First-principles data

Compound	Space group	System	Theory	Remark	Result
BaYGaS₄	P2₁/m, No. 11	n-type carriers	HSE06 with spin–orbit coupling	-	peak thermoelectric power factor per relaxation time at 300 K 3.3 ×10¹⁰ W/(m K² s); peak thermoelectric power factor per relaxation time at 600 K 9.0 ×10¹⁰ W/(m K² s); peak thermoelectric power factor per relaxation time at 900 K 16 ×10¹⁰ W/(m K² s)
LuAgSe2	P212121	-	r2SCAN	-	F_vib(50 K) 19 meV/atom; F_vib(100 K) 12 meV/atom; F_vib(200 K) -17 meV/atom; F_vib(298 K) -58 meV/atom; F_vib(600 K) -227 meV/atom; F_vib(1000 K) -511 meV/atom
BaTaF₇	P2₁/m, No. 11	for T = 300 K	r2SCAN	-	frequency at 50% cumulative lattice thermal conductivity 48 1/cm; frequency at 90% cumulative lattice thermal conductivity 467 1/cm
FeGa₂Se₄	I-4, No. 82	-	r2SCAN	-	energy above hull (E_hull) 11 meV/atom; crystal binding energy relative to isolated atoms 3.53 eV atom⁻¹; theoretical density 4.96 g cm⁻³
Ba₂GeSe₄	P2₁/m, No. 11	-	r2SCAN+rVV10	-	maximum phonon wavenumber 303 1/cm; maximum ωLO(Γ) 303 1/cm; average phonon wavenumber 123 1/cm; ΘD from the first moment of the phonon DOS 236 K; width of the widest forbidden frequency range between phonon bands 54 1/cm; zero-point energy 22.9 meV/atom
vanadium(III) oxybromide	Pmmn, No. 59	for T = 300 K	r2SCAN+U+rVV10	-	frequency ω at which the normalized cumulative κL of 100 nm grains reaches 50% 111 1/cm; frequency ω at which the normalized cumulative κL of 100 nm grains reaches 90% 405 1/cm
Hg5Te4S	R3m	-	r2SCAN with spin–orbit coupling	The undoped crystal's own electrons and holes change the coefficient by 10 μV/K or more up to 10¹⁹ per cm³ at 300 K, up to 10²⁰ at 600 K and up to 10²⁰ at 900 K, and the second set's often at heavier doping and lower temperature too. Those values, of which some even have their sign reversed, hang on the gap, and on giving electrons and holes the same relaxation time. r2SCAN usually makes a gap too narrow. HSE06 gives these bands no gap	undoped electrical conductivity over relaxation time along the a axis at 300 K 0.85 ×10¹⁸ per Ω m s; undoped electrical conductivity over relaxation time along the a axis at 600 K 2.6 ×10¹⁸ per Ω m s; undoped electrical conductivity over relaxation time along the a axis at 900 K 4.9 ×10¹⁸ per Ω m s
Dy₃GaS₆	Cmc2₁, No. 36	for T = 600 K	r2SCAN	-	size of cubic forces relative to harmonic forces in per cent for classical thermal motion 26; four-phonon percentage of the total scattering rate of heat-carrying phonons 9; Wigner coherence term as a percentage of total κL 15